DFT results

- clean Cu(111), surface Cu atom (bonded to 9 Cu, and to W of the adsorbate; 0.1 Å below the adsorbate-free surface's top heavy atom) beside reacted WO2Cl2 (split into ClO2W (on Cu) and Cl (on Cu)), adsorbate coverage of 1.14 per nm²: PBEsol ΔSCF on r²SCAN+rVV10 geometries (remark: its lab check passed, but had no case like this; other products may be lower) Cu 2p3/2 binding energy (referenced to the Fermi level, calibrated to one measured line) 933.09 eV, Cu 2p3/2 relative binding energy (substrate line set to zero) 0.28 eV
- clean Cu2O(111) surface, surface Cu atom (bonded to O, and to N of the adsorbate; 0.3 Å below the adsorbate-free surface's top heavy atom) beside intact adsorbed SiMe3(NMe2), adsorbate coverage of 0.81 per nm²: PBEsol ΔSCF on r²SCAN+rVV10 geometries (remark: its lab check passed, but had no case like this; another termination may be more stable; the surface is metastable, as it has a lower form; its calibration, in a metal, may not carry over; less sure for a transition metal in a compound) Cu 2p3/2 binding energy (referenced to the vacuum level of the adsorbate-free surface, calibrated to one measured line) 937.70 eV